| Crystal | Symmetry | System | experimental value | Method | Remark | Result |
|---|---|---|---|---|---|---|
| 3C-SiC | F-43m | (110) surface, 13.9 Å film, hydrogen-capped | - | HSE06@PBE | - | CBM depth below vacuum 3.05 eV |
| NiAs-type chromium antimonide(11-20) surface | P6_3/mmc | film 3.9 angstroms in thickness | - | DFT-LDA | - | density of states N(E) averaged over approximately E_F ± 0.2 eV 0.419 states/eV per atom; near-E_F spin polarization 84.35 %; highest spin moment of any atom 3.545 μB |
| gamma-copper(I) bromide(110) surface | - | film 4.0 angstroms in thickness | - | CHGNet 0.3.0 (machine-learned potential) | - | E_surf 0.03 J/m² |
| cubic lutetium dihydride(110) surface | - | film 7.1 angstroms in thickness | - | GGA-PBE | - | extent of the slab's atomic coordinates along the surface normal 5.516 angstrom; minimum interatomic distance 2.040 angstrom |
| ordered Ga0.2Al0.8As(100) surface | Imm2 | film 6.1 angstroms in thickness | - | HSE06@PBE | - | calculated minimum direct band gap 1.214 eV |
| ordered AlP0.5As0.5 | P3m1 | Vac_As× (site 3 of 3), 48-atom supercell, referenced to the pure elements | - | GGA-PBEsol | - | formation enthalpy 3.66 eV |
| Ge3Si2C | Imm2 | (100) surface, 7.2 Å film | - | PBE+D3 | - | density of states N(E) averaged over approximately E_F ± 0.2 eV 0.215 states/eV per atom |
| ordered InBr0.5I0.5 | Amm2 | - | - | DFT-LDA | - | atomic volume 31.5 Å^3/atom |
| Na3AsSe3 | P2_13 | S_Se, on 1 of 12 sublattice sites | - | DFT-LDA | doubtful: it includes the strain energy of another functional's geometry | substitution energy -0.32 eV |
| CrWN2 | Pmm2 | - | - | GGA-PBEsol | - | density of states N(E) averaged over approximately E_F ± 0.4 eV 0.628 states/eV per atom |
| Mo3ReS8 | Pmm2 | Se_S (site 4 of 4), on 1 of 16 sublattice sites | - | PBE+D3(BJ) | - | substitution energy 0.48 eV |
| ordered Ti1.5Zr1.5N2 | Cm | - | - | GGA-PBEsol | - | crystallographic density D_x 6.164 g cm⁻³; avg. NN distance r_NN 2.102 angstrom; a-axis lattice constant 15.53 angstrom; unit-cell parameter b 3.089 angstrom; c-axis lattice parameter 5.386 angstrom; angle between the a and c axes of the conventional cell 99.27 ° |
| InGa2Sb3 | Cm | Ga_Sb× (next to 2 Ga and 2 In), 30-atom supercell, referenced to the pure elements | - | PET-OMat-S (machine-learned potential) | - | formation enthalpy 0.94 eV |
| B1 lithium chloride(110) surface | - | film 3.6 angstroms in thickness | bulk LiCl (rock-salt, Fm-3m): band gap 9.5 eV (approximate) | GGA-PBE | - | calculated electronic band gap 5.25 eV |
| ordered Si1.5Ge0.5C | Pm | P_Ge (site 1 of 2), on 1 of 4 sublattice sites | - | GGA-PBE | - | a-axis lattice constant 5.953 angstrom; unit-cell parameter b 3.287 angstrom; c-axis lattice parameter 8.159 angstrom; average of the 4 shortest interatomic distances from the doping site 2.250 angstrom; ΔV/V (per-atom volumes) -1.218 % |
| Hf3SSe2Te3 | - | Se_Te× (site 3 of 3) in a sheet, 27-atom simulation cell | - | GGA-PBEsol | doubtful | density of states N(E) averaged over approximately E_F ± 0.4 eV 0.171 states/eV per atom |
| γ-TaNO | - | - | - | GGA-PBEsol | - | minimum interatomic distance 1.912 angstrom |
| W3Re(0001) surface | R-3m | film 5.4 angstroms in thickness | - | r2SCAN meta-GGA | - | density of states N(E) averaged over approximately E_F ± 0.2 eV 0.812 states/eV per atom |
| α-Hg2MoO4 | C2/c | sheet, 2 layers | - | rev-vdW-DF2 | - | CBM depth below vacuum 5.11 eV |
| Mg3Cd3S3Te2Se | P31m | Te_S×, 36-atom simulation cell | - | HSE06@PBE | - | calculated maximum gap around the Fermi energy 1.957 eV; calculated gap between the highest occupied and lowest unoccupied levels 1.957 eV |
| TiGe2O6 | C222 | - | - | MACE-MPA-0 (machine-learned potential) | - | atomic volume 18.0 Å^3/atom |
| B2 iron rhodium(110) surface | Pm-3m | film 8.4 angstroms in thickness | - | GGA-PBEsol | - | near-E_F spin polarization -54.11 %; highest spin moment of any atom 3.217 μB |
| ordered Sn0.25Ge0.125Si0.625 | Amm2 | - | - | GGA-PBEsol | - | formation enthalpy 0.09 eV atom⁻¹ |
| GeSi2C2Sn | Cm | (010) surface, 7.0 Å film | - | GGA-PBEsol | - | CBM depth below vacuum 4.49 eV |
| ordered Hf0.5Zr0.5Se2 | - | Vac_Hf× in a sheet, 36-atom simulation cell | - | GGA-PBEsol | - | work function Φ 6.00 eV |
| Sr2TiSnO6 | I4/m | (100) surface, 5.6 Å film | - | GGA-PBEsol | - | CBM depth below vacuum 2.44 eV |
| In2AlAs3(100) surface | I-4m2 | film 6.3 angstroms in thickness | - | GGA-PBEsol | - | E_surf 0.67 J/m² |
| ordered Mg0.5Zn0.5O(11-20) surface | P3m1 | film 8.2 angstroms in thickness | - | GGA-PBEsol | - | E_surf 1.24 J/m² |
| Cs3AgCl4 | Pm-3m | - | - | MACE-MPA-0 (machine-learned potential) | - | atomic volume 39.0 Å^3/atom |
| vacancy-ordered double perovskite cesium hexachlorostannate(111) surface | - | film 18.6 angstroms in thickness | - | MACE-MPA-0 (machine-learned potential) | - | E_surf 0.07 J/m² |
| ordered Zr0.5Ti0.5S2(010) surface | P2_1/m | film 3.7 angstroms in thickness | - | GGA-PBEsol | - | avg. NN distance r_NN 2.312 angstrom; extent of the slab's atomic coordinates along the surface normal 3.353 angstrom; minimum interatomic distance 2.197 angstrom |
| MoTa3O8 | Cm | - | - | SevenNet-0 (machine-learned potential) | - | highest zone-center phonon frequency of the computed cell 790.5 cm-1 |